Calculations on Ti3Ni2Ag3 (space group P-62m) with MACE-MPA-0 (machine-learned potential) yield a bulk modulus of 114 GPa.
With PBEsol, we obtain for Au2Cs3Br (space group No. 123) a bulk modulus of 15 GPa.
Calculations on RuWTa2 (space group No. 225) with PBEsol yield a bulk modulus of 274 GPa.
With HSE06, we obtain for Zn2PtY3 (space group No. 123) a bulk modulus of 76 GPa.
Calculations on TiW3Si8 (space group No. 123) with PET-OMAD-S (machine-learned potential) yield a bulk modulus of 190 GPa.
Calculations on Sn6S3TeSe2 (space group No. 8) with PET-MAD-S 1.6 (machine-learned potential) yield a bulk modulus of 28 GPa.
With r²SCAN, we obtain for PbMgSSe (space group No. 160) a bulk modulus of 62 GPa.
With PBEsol, we obtain for WTa4N5 (space group No. 187) a bulk modulus of 371 GPa.
Calculations on CaMgBiI (space group R-3m) with PET-OMat-S+D3(BJ) (machine-learned potential) yield a bulk modulus of 23 GPa.
Calculations on Pd4La2CaSrAs4 (space group No. 12) with PET-OMat-S (machine-learned potential) yield a bulk modulus of 74 GPa.
Calculations on CdAuRhY (space group No. 47) with MACE-MPA-0 (machine-learned potential) yield a bulk modulus of 96 GPa.
With PET-OMAD-S (machine-learned potential), we obtain for SnSi7Ge2 (space group No. 8) a bulk modulus of 76 GPa.
With PBEsol, we obtain for RuCu2Al3 (space group P4/mmm) a bulk modulus of 156 GPa.
Calculations on B3N2P (space group No. 119) with vdW-DF3-opt1 yield a bulk modulus of 267 GPa.
With PBEsol, we obtain for FeMn2Ru6Nb3 (space group No. 71) a bulk modulus of 243 GPa.
With PBEsol, we obtain for VAl (space group P21/m) a bulk modulus of 151 GPa.
With PBEsol, we obtain for Al2AsSb (space group No. 156) a bulk modulus of 61 GPa.
With PBEsol, we obtain for La2SrTe2F4 (space group No. 139) a bulk modulus of 74 GPa.
With PBEsol, we obtain for Pt5Ti (space group No. 65) a bulk modulus of 270 GPa.
Calculations on Ni2Ge3O8 (space group C2/m) with PBEsol yield a bulk modulus of 159 GPa.
With HSE06, we obtain for Ag4PdNi (space group No. 47) a bulk modulus of 113 GPa.
Calculations on Sn5RhCa (space group No. 123) with HSE06 yield a bulk modulus of 67 GPa.
With PET-OMat-S (machine-learned potential), we obtain for PtCa2P (space group No. 38) a bulk modulus of 58 GPa.
Calculations on TaRbSBr4 (space group No. 5) with rVV10 yield a bulk modulus of 16 GPa.